C15b HfNi5 by r2SCAN -> log moment slope with log volume 2.23, hydrostatic bulk modulus 204 GPa
Cu2Fe5(PO4)6 (space group P-1) by r2SCAN+U -> log moment slope with log volume 0.05, hydrostatic bulk modulus 116 GPa
Ti6ZnAl2 (space group #12) by r2SCAN -> log moment slope with log volume 5.00, hydrostatic bulk modulus 118 GPa
Ba2GdNbO6 (space group #225) by r2SCAN -> log moment slope with log volume 0.03, hydrostatic bulk modulus 145 GPa
FeSn2 (space group #12) by r2SCAN -> log moment slope with log volume 0.63, hydrostatic bulk modulus 54.3 GPa
La2Co4AlGe3 (space group #115) by r2SCAN -> log moment slope with log volume 3.77, hydrostatic bulk modulus 82.7 GPa
CoRuRh4 (space group #47) by r2SCAN -> log moment slope with log volume 2.44, hydrostatic bulk modulus 263 GPa
Sc6RuBi2 (space group #189) by r2SCAN -> log moment slope with log volume 1.03, hydrostatic bulk modulus 74.0 GPa
CrPt6Cu5 (space group #71) by r2SCAN -> log moment slope with log volume 1.04, hydrostatic bulk modulus 211 GPa
CoV2F9 (space group #5) by r2SCAN+U -> log moment slope with log volume 0.07, hydrostatic bulk modulus 88.0 GPa
V2Co3Pt4 (space group C2/m) by r2SCAN -> log moment slope with log volume 1.81, hydrostatic bulk modulus 215 GPa
V6O13 (space group #69) by r2SCAN+U -> log moment slope with log volume 0.48, hydrostatic bulk modulus 174 GPa
FeRu6Al5 (space group #65) by r2SCAN -> log moment slope with log volume 1.22, hydrostatic bulk modulus 224 GPa
Ce3Pt4 (space group R-3) by r2SCAN -> log moment slope with log volume 1.09, hydrostatic bulk modulus 94.5 GPa
FeCoP (space group #62) by r2SCAN -> log moment slope with log volume 1.20, hydrostatic bulk modulus 182 GPa
Sc4Ni2PtZn (space group #166) by r2SCAN -> log moment slope with log volume 5.63, hydrostatic bulk modulus 112 GPa
GdN (space group Fm-3m) by r2SCAN -> log moment slope with log volume -0.02, hydrostatic bulk modulus 159 GPa
Sr3FeSbO7 (space group #107) by r2SCAN+U -> log moment slope with log volume 0.07, hydrostatic bulk modulus 116 GPa
Ti3CrPt12 (space group P4/mmm) by r2SCAN -> log moment slope with log volume 0.45, hydrostatic bulk modulus 249 GPa
La5SnGe2 (space group #140) by r2SCAN -> log moment slope with log volume 0.91, hydrostatic bulk modulus 46.1 GPa
Bi2CoRhO6 (space group P21/c) by r2SCAN+U -> log moment slope with log volume 0.44, hydrostatic bulk modulus 115 GPa
La5In2Sn (space group #140) by r2SCAN -> log moment slope with log volume 5.27, hydrostatic bulk modulus 39.6 GPa
Zr5CoPb3 (space group #193) by r2SCAN -> log moment slope with log volume 1.17, hydrostatic bulk modulus 105 GPa
Fe2In2O7 (space group Fd-3m) by r2SCAN+U -> log moment slope with log volume 0.27, hydrostatic bulk modulus 200 GPa
Zr5VSb2 (space group I4/mcm) by r2SCAN -> log moment slope with log volume 5.28, hydrostatic bulk modulus 104 GPa
MgMnRhPt (space group #216) by r2SCAN -> log moment slope with log volume 0.30, hydrostatic bulk modulus 153 GPa
ordered Hf0.5Ti0.5Nb3 (space group #65) by r2SCAN -> log moment slope with log volume 16.2, hydrostatic bulk modulus 153 GPa
MgMnAl9 (space group #194) by r2SCAN -> log moment slope with log volume 2.76, hydrostatic bulk modulus 72.7 GPa
GdAg2 (space group #139) by r2SCAN -> log moment slope with log volume 0.04, hydrostatic bulk modulus 77.9 GPa
ScFe2RuC (space group P4/mmm) by r2SCAN -> log moment slope with log volume 1.45, hydrostatic bulk modulus 173 GPa
Ti2V2Ru (space group #139) by r2SCAN -> log moment slope with log volume 3.24, hydrostatic bulk modulus 147 GPa
LaZrTe3 (space group C2/m) by r2SCAN+rVV10 -> log moment slope with log volume 0.55, hydrostatic bulk modulus 48.2 GPa